Ga5N3O3 in Pmm2 by SevenNet-l3i5 (machine-learned potential) (remark: without LO-TO splitting) -> maximum zone-center phonon frequency (no LO-TO splitting) 810 cm⁻¹
tetragonal Y₃Si₂C₂ in No. 139 by DFT (PBEsol) (remark: without LO-TO splitting) -> maximum zone-center phonon frequency (no LO-TO splitting) 801 cm⁻¹
Au2AgSb in P4/mmm by DFT (PBEsol) (remark: without LO-TO splitting) -> maximum zone-center phonon frequency (no LO-TO splitting) 174 cm⁻¹
monoclinic TaBiCa₂O₆ in No. 12 by DFT (PBEsol) (remark: without LO-TO splitting) -> maximum zone-center phonon frequency (no LO-TO splitting) 751 cm⁻¹